Calculated properties

Compound  Symmetry  Case  expt.  Theory  Result
Cr4Ti5Si3O20  P1  -  -  r²SCAN+U  density 4.13 g/cm³; energy above competing phases 29 meV/atom
strontium zinc gallium sulfide SrZnGa2S5  R-3c  -  -  DFT-r2SCAN  density 3.67 g/cm³; energy above competing phases 296 meV/atom; cohesive energy 3.63 eV/atom
strontium silver gallium selenide SrAg3GaSe4  Pnna  -  -  DFT-r2SCAN  density 6.20 g/cm³; energy above competing phases 41 meV/atom; cohesive energy 3.37 eV/atom
chalcopyrite LiInS2  -  -  LiInS2 (orthorhombic, Pna21): density 3.54 g/cm³  r²SCAN+rVV10  density 3.44 g/cm³; energy above competing phases -46 meV/atom; cohesive energy 3.73 eV/atom
Pb3ZrO5  P2/c  no spin  -  r²SCAN+rVV10  density 8.62 g/cm³; cohesive energy 5.33 eV/atom
WSeF2  C2/c  -  -  r²SCAN+U+rVV10  density 7.11 g/cm³; energy above competing phases 68 meV/atom
FeF3  P21/m  -  FeF3 (hexagonal): density 3.52 g/cm³  r²SCAN+U  density 3.32 g/cm³; energy above competing phases 11 meV/atom
iron tantalum telluride FeTa2Te6  P21/m  -  -  r²SCAN+rVV10  density 7.97 g/cm³; energy above competing phases 42 meV/atom; cohesive energy 4.35 eV/atom; states at Fermi level 0.28 per eV per atom
lead titanium oxide PbTiO4  P21212  -  -  r²SCAN+rVV10  density 7.49 g/cm³; cohesive energy 5.39 eV/atom
Lu2TiTa2Ru10Sn5  I4/mmm  -  -  DFT-r2SCAN  density 12.08 g/cm³; energy above competing phases 17 meV/atom; cohesive energy 5.96 eV/atom; states at Fermi level 0.05 per eV per atom
Ti2MnC2H  P4/nmm  -  -  DFT-r2SCAN  density 4.95 g/cm³; energy above competing phases 41 meV/atom; cohesive energy 5.69 eV/atom; states at Fermi level 0.17 per eV per atom
Ca-Sn compound CaSn2  Cmcm  -  -  r²SCAN+rVV10  density 5.66 g/cm³; energy above competing phases 95 meV/atom; cohesive energy 3.49 eV/atom; states at Fermi level 0.55 per eV per atom
PdTe15O31  P1  -  -  HSE06+D3  density 6.23 g/cm³; energy above competing phases 30 meV/atom
nickel tantalum niobium nitride NiTa2NbN4  Pnnm  -  -  DFT-r2SCAN  density 11.49 g/cm³; energy above competing phases 234 meV/atom; cohesive energy 6.68 eV/atom; states at Fermi level 0.35 per eV per atom
HgCdO2  P21/c  -  -  r²SCAN+rVV10  density 9.97 g/cm³; energy above competing phases 67 meV/atom; cohesive energy 2.77 eV/atom
yttrium copper oxide YCuO3  P63cm  -  -  DFT-r2SCAN  density 5.46 g/cm³; cohesive energy 5.54 eV/atom; states at Fermi level 0.147 per eV per atom
Pd-Pt-Au compound PdPt2Au  P4/mmm  -  -  DFT-r2SCAN  density 18.31 g/cm³; energy above competing phases 81 meV/atom; cohesive energy 4.69 eV/atom; states at Fermi level 1.20 per eV per atom
zinc vanadium oxide Zn3VO5  Cmcm  -  -  r²SCAN+U  density 5.29 g/cm³; energy above competing phases 241 meV/atom; states at Fermi level 0.35 per eV per atom
CsRuO3(ClO3)  R-3m  -  -  DFT-r2SCAN  density 3.43 g/cm³; energy above competing phases 175 meV/atom; cohesive energy 3.55 eV/atom; states at Fermi level 0.40 per eV per atom
yttrium cobalt vanadium nitride Y2CoVN4  P21/c  NSP calculation  -  DFT-r2SCAN  density 6.26 g/cm³; cohesive energy 5.85 eV/atom
lanthanum aluminum zirconium oxide LaAlZrO5  C2/c  -  -  DFT-r2SCAN  density 5.12 g/cm³; cohesive energy 7.03 eV/atom
Cs-Au compound CsAu  P63/mmc  -  CsAu (CsCl type, Pm-3m): density 7.065 g/cm³  DFT-r2SCAN  density 4.57 g/cm³; energy above competing phases 130 meV/atom; cohesive energy 2.28 eV/atom
yttrium ruthenium platinum germanide Y4RuPt6Ge6  Im-3m  -  -  DFT-r2SCAN  density 11.38 g/cm³; energy above competing phases 12 meV/atom; cohesive energy 5.71 eV/atom; states at Fermi level 0.38 per eV per atom
lithium mercury oxide Li4Hg2O3  P4/mmm  -  -  DFT-r2SCAN  density 6.50 g/cm³; energy above competing phases 33 meV/atom; cohesive energy 3.20 eV/atom